SevenNet-0 (machine-learned potential) gives SnO2 in Pbca a bulk modulus of 149 GPa. Experiment gives SnO2 (P42/mnm) a bulk modulus of 212.3 GPa (adiabatic).

PET-OMAD-S (machine-learned potential) predicts that half-Heusler PbPtHf has a bulk modulus of 131 GPa.